Simulation summary

formula	symmetry	method	computed band gap Eg [eV]
Sillén-type BaBiO2Br	Cmcm	HSE	4.25
Al₅NiSc₃	P6̄2m	r²SCAN	0.00
Tl3Mg2F7	I4/mmm	G0W0 with spin-orbit coupling	5.80
CsBrF	I4/mmm	HSE	3.86